Computed values

According to DFT-r2SCAN, Mn5GaSe8 (F-43m) has a Ga magnetic moment of 0.06 Bohr magnetons.

At the r2SCAN+rVV10 level, H5Se (Cm) shows a formation energy per atom of 0.06 eV per atom.

According to DFT-r2SCAN, Eu8In3 (P-1) has a formation energy per atom of -0.40 eV per atom.

According to DFT-r2SCAN, Mg6Ni5Cu (Cmmm) has a ⟨q_Bader⟩(Mg) of 1.56 e, a ⟨q_Bader⟩(Ni) of -1.60 e and a ⟨q_Bader⟩(Cu) of -1.37 e.

According to DFT-r2SCAN, Co2Ni (Cmcm) (remark: metallic, and in good metals electrons carry most of the heat) has a PBEsol Wiedemann-Franz electronic thermal conductivity κel at room temperature of 290 W/m·K, a Pugh ratio (K/G) of 2.18, a longitudinal sound velocity of 6.29 km/s, a sound velocity vT (shear mode) of 3.36 km/s, an average acoustic velocity of 3.75 km/s, a TD of 508 K and a theoretical minimum κL of 1.5 W/m·K.

At the DFT-r2SCAN level, the 99Ru Mössbauer resonance in W2Ru3Os3 (Pm) shows a mean IS (vs. metallic Ru) of -0.01 mm/s.

At the DFT-r2SCAN level, HfZr3Ir2 (Pmc21) shows an Im ε_inter at ħω = 0.5 eV of 44, an Im ε_inter at ħω = 0.75 eV of 32, an Im ε_inter at ħω = 1 eV of 27, an Im ε_inter at ħω = 1.25 eV of 27, an Im ε_inter at ħω = 1.5 eV of 25 and an Im ε_inter at ħω = 2 eV of 20.

According to DFT-r2SCAN, PdInF6 (P-1) has a hole effective mass at 19° from the a* axis of 7.0 m0, a mh at 16° to [001] of 17 m0 and an effective mass of holes at 12° to the b-axis of 35 m0.

At the DFT-HSE06 level, BaNi2V2O8 (R-3) shows a calculated electronic band gap of 4.20 eV.

At the r2SCAN+rVV10 level, Ba5Cd2Sb5F (Cmcm) shows a Pugh ratio (K/G) of 1.59, a longitudinal sound velocity of 3.47 km/s, a sound velocity vT (shear mode) of 2.03 km/s, an average acoustic velocity of 2.25 km/s, a TD of 207 K and a theoretical minimum κL of 0.40 W/m·K.

At the DFT-r2SCAN level, Ba6RuAu (R-3) shows a magnetic moment of 0.13 Bohr magnetons per atom.

According to DFT-r2SCAN, Cd2OBrF (C2/m) has an energy above hull (E_hull) of 66 meV per atom, a cohesive energy Ec of 2.95 eV per atom and a theoretical density of 6.13 g/cm^3.